According to r2SCAN+rVV10, Sr3Y3MgSe8 (strontium yttrium magnesium selenide) in #166 has an interband ε2 (3 eV) of 0.45 and an interband ε2 (5 eV) of 5.0. At the r2SCAN meta-GGA level, Pd4Pt5Ga4 intermetallic in #87 shows an interband ε2 (0.5 eV) of 68, an interband ε2 (0.75 eV) of 65, an interband ε2 (1 eV) of 42, an interband ε2 (1.25 eV) of 36, an interband ε2 (1.5 eV) of 29 and an interband ε2 (2 eV) of 20. At the r2SCAN meta-GGA level, La3Ir2PtZn3 intermetallic in #189 shows an interband ε2 (0.5 eV) of 84, an interband ε2 (0.75 eV) of 48, an interband ε2 (1 eV) of 41, an interband ε2 (1.25 eV) of 37, an interband ε2 (1.5 eV) of 29 and an interband ε2 (2 eV) of 21. At the r2SCAN meta-GGA level, ordered MgIn0.5Ga4.5 in #123 shows an interband ε2 (0.5 eV) of 178, an interband ε2 (0.75 eV) of 176, an interband ε2 (1 eV) of 122, an interband ε2 (1.25 eV) of 69, an interband ε2 (1.5 eV) of 43 and an interband ε2 (2 eV) of 20. According to r2SCAN meta-GGA, LaPdCuSi2 (lanthanum palladium copper silicide) in #119 has an interband ε2 (0.5 eV) of 22, an interband ε2 (0.75 eV) of 27, an interband ε2 (1 eV) of 20, an interband ε2 (1.25 eV) of 12, an interband ε2 (1.5 eV) of 14 and an interband ε2 (2 eV) of 11. At the r2SCAN meta-GGA level, Ti4PdAl intermetallic in #123 shows an interband ε2 (3 eV) of 12 and an interband ε2 (5 eV) of 6.6. At the r2SCAN meta-GGA level, YNi3AuB in P6/mmm shows an interband ε2 (0.5 eV) of 48, an interband ε2 (0.75 eV) of 53, an interband ε2 (1 eV) of 47, an interband ε2 (1.25 eV) of 30, an interband ε2 (1.5 eV) of 22 and an interband ε2 (2 eV) of 17. At the r2SCAN meta-GGA level, Ti2MnPtC in P4/mmm shows an interband ε2 (0.5 eV) of 53, an interband ε2 (0.75 eV) of 42, an interband ε2 (1 eV) of 31, an interband ε2 (1.25 eV) of 20, an interband ε2 (1.5 eV) of 21 and an interband ε2 (2 eV) of 16. According to r2SCAN meta-GGA, Ca2PtZn2 in C2/c has an interband ε2 (0.5 eV) of 77, an interband ε2 (0.75 eV) of 64, an interband ε2 (1 eV) of 45, an interband ε2 (1.25 eV) of 29, an interband ε2 (1.5 eV) of 21 and an interband ε2 (2 eV) of 10. According to r2SCAN meta-GGA, La6Mg23As (lanthanum magnesium arsenide) in #225 has an interband ε2 (0.5 eV) of 68, an interband ε2 (0.75 eV) of 75, an interband ε2 (1 eV) of 51, an interband ε2 (1.25 eV) of 38, an interband ε2 (1.5 eV) of 33 and an interband ε2 (2 eV) of 18. According to r2SCAN meta-GGA, V6InSi in Pm-3 has an interband ε2 (0.5 eV) of 95, an interband ε2 (0.75 eV) of 63, an interband ε2 (1 eV) of 48, an interband ε2 (1.25 eV) of 39, an interband ε2 (1.5 eV) of 31 and an interband ε2 (2 eV) of 27. According to r2SCAN meta-GGA, YRhGa intermetallic in #62 has an interband ε2 (0.5 eV) of 55, an interband ε2 (0.75 eV) of 51, an interband ε2 (1 eV) of 44, an interband ε2 (1.25 eV) of 29, an interband ε2 (1.5 eV) of 21 and an interband ε2 (2 eV) of 17. According to r2SCAN meta-GGA, KSn2 intermetallic in #194 has an interband ε2 (3 eV) of 6.4 and an interband ε2 (5 eV) of 3.9. At the r2SCAN meta-GGA level, YbGa2Ge3 in Cmc21 shows an interband ε2 (0.5 eV) of 14, an interband ε2 (0.75 eV) of 11, an interband ε2 (1 eV) of 14, an interband ε2 (1.25 eV) of 12, an interband ε2 (1.5 eV) of 11 and an interband ε2 (2 eV) of 15. At the r2SCAN meta-GGA level, Co4NiRhIr2 intermetallic in #123 shows an interband ε2 (3 eV) of 19 and an interband ε2 (5 eV) of 6.2. At the r2SCAN meta-GGA level, YRhPt in Imma shows an interband ε2 (0.5 eV) of 54, an interband ε2 (0.75 eV) of 41, an interband ε2 (1 eV) of 45, an interband ε2 (1.25 eV) of 38, an interband ε2 (1.5 eV) of 34 and an interband ε2 (2 eV) of 28.